DFT results

Formula, System, Method, Remark, Effective number of nearest neighbors of Si, Average bond length of Si [Å], Effective number of nearest neighbors of Zr, Average bond length of Zr [Å], Effective number of nearest neighbors of O, Average bond length of O [Å]
"monoclinic ZrO2 of space group P21/c with a cation-site Si fraction of 6.25%, dopants filling adjacent cation planes in sequence normal to the polar phase's b axis", fully relaxed Zr30Si2O64 supercell, r2SCAN+rVV10, the monoclinic phase is strongly distorted, 4.9, 1.769, 6.4, 2.128, 3.1, 2.083